Computed values

diamond cubic Si (Fd-3m), Sn on Si's site next to a vacancy of Si, charge -1, spin 1/2, about C2h symmetry, nucleus: Si with 3 Si at 2.34 to 2.40 Å and 1 Sn at 2.81 Å, 3.8 Å from the atom with the most spin, mean of 2 alike / DFT-HSE06 (remark: sensitive to the k-mesh; rough, as it's sensitive to the k-mesh; the isotropic part lacks core polarization) / ²⁹Si isotropic hyperfine coupling constant 64.8 MHz / b(²⁹Si) (A∥ = a + 2b) 4.79 MHz